First-principles data

CaAl₂S₄ (calcium aluminum sulfide) [I422]
functional: DFT (PBEsol)
static k value: 12.3

NaAg₃TiS₄ (sodium silver titanium sulfide) [P4̄3m]
functional: DFT (PBEsol)
formation energy from the elements: -0.73 eV per atom

IrAlO₄ (iridium aluminum oxide) [Cmmm]
functional: SevenNet-l3i5 (machine-learned potential)
lowest optical phonon frequency at Γ (imaginary shown as negative): 141.7 1/cm

Pt3Zn2Al [Cmmm]
functional: DFT (r2SCAN)
formation energy from the elements: -0.76 eV per atom

VWSi2C4 [P3m1]
functional: AM05
formation energy from the elements: 0.13 eV per atom

SrCdBiF [P4/nmm], -2% uniaxial strain along [110]
functional: PET-OMat-S (machine-learned potential)
strain energy Es: 1.060 meV/atom
axial stress under uniaxial loading (tensile positive): -0.672 GPa

Mg4O3S [I-42m], at 12 GPa
functional: vdW-DF3-opt1
computed electronic band gap: 3.87 eV

GeSiCSn [P3m1]
functional: MACE-MPA-0 (machine-learned potential)
remark: without LO-TO splitting
highest-frequency Γ mode without LO–TO splitting: 617 1/cm

V8SiGe3 [P422]
functional: TM
computed electronic band gap: 0.00 eV

Al2CS [P-4m2]
functional: hybrid DFT (HSE06)
computed electronic band gap: 1.18 eV

Sc₃Y₂N₅ (scandium yttrium nitride) [Immm]
functional: PET-OMAD-S (machine-learned potential)
bulk elastic modulus: 181 GPa

Ca₄B₂O₆BrCl [P3m1]
functional: r2SCAN+D3(BJ)-ATM
computed minimum direct band gap: 3.988 eV

Fe₄Al₃Ge (iron aluminum germanide) [P4/mmm]
functional: DFT (r2SCAN)
net spin moment: 0.23 Bohr magnetons per atom

SiC [P-4m2]
functional: DFT (r2SCAN)
crystal density: 3.153 g cm⁻³
mean nearest-neighbour distance: 1.798 Å
cell length a: 2.916 Å
lattice parameter c: 9.931 Å
mean C-site bond distance (CN = 4): 1.780 Å
experimental value: SiC (α (mainly 6H), P63mc): density = 3.216 g/cm³ (ceramic, hot-pressed, Al-based sintering aid)

VW₂C₂ (vanadium tungsten carbide) [Immm]
functional: HSE12s+SOC
near-Fermi-level density of states (DOS, window half-width ≈ 0.2 eV): 0.316 states/eV per atom

BaMgCu₂V₂O₈ [P3̄]
functional: DFT (PBEsol)
static k value: 12.8